Calculated properties

crystal, case, functional, remark, ¹⁷O quadrupole coupling C_Q (eQV_zz/h) [MHz], EFG asymmetry parameter η
non-crystalline InGaZnO4, "O atom (bonded to 1 In and 2 Ga; 2.83 Å from the defect) at an O vacancy holding two H (charge 0; as two H on metals; the missing O was bonded to 2 In and 1 Ga; nearest metals In at 2.0 Å, Ga at 2.0 Å, In at 2.9 Å, Ga at 3.6 Å and Ga at 3.9 Å)", r²SCAN, such values missed their lab check; a learned potential made the glass; includes a lasting rearrangement of the glass, 6.39, 0.18